DFT results

## tetragonal KNaCaSiO<sub>4</sub> (space group #82)
r2SCAN results
volume per atom: 14.5 Å^3/atom

## orthorhombic HgAu<sub>2</sub>Se<sub>2</sub> (space group #64)
r2SCAN results
volume per atom: 27.5 Å^3/atom

## IrGe3BAs4 (space group P1)
r2SCAN results
volume per atom: 18.4 Å^3/atom

## rhombohedral Fe<sub>4</sub>Co<sub>9</sub> (space group #166)
PBE results
volume per atom: 11.6 Å^3/atom

## NaAgFe2Se4 (space group I-4)
r²SCAN+rVV10 results
volume per atom: 24.7 Å^3/atom

## triclinic WMoO<sub>4</sub> (space group #2)
r2SCAN results
volume per atom: 10.9 Å^3/atom

## monoclinic CuAsSe<sub>2</sub> (space group #8)
r²SCAN+rVV10 results
volume per atom: 21.6 Å^3/atom

## orthorhombic FeTa<sub>2</sub>VO<sub>8</sub> (space group #44)
r²SCAN+U results
volume per atom: 11.1 Å^3/atom

## cubic Ag<sub>2</sub>Pt<sub>2</sub>O<sub>7</sub> (space group #227)
r2SCAN results
volume per atom: 11.5 Å^3/atom

## monoclinic Cs<sub>2</sub>Li<sub>3</sub>I<sub>5</sub> (space group #12)
r2SCAN results
volume per atom: 39.5 Å^3/atom

## monoclinic Cs<sub>2</sub>SrCaBr<sub>6</sub> (space group #12)
r²SCAN+rVV10 results
volume per atom: 36.5 Å^3/atom

## tetragonal Y<sub>2</sub>ScH<sub>6</sub> (space group #139)
r2SCAN results
volume per atom: 10.8 Å^3/atom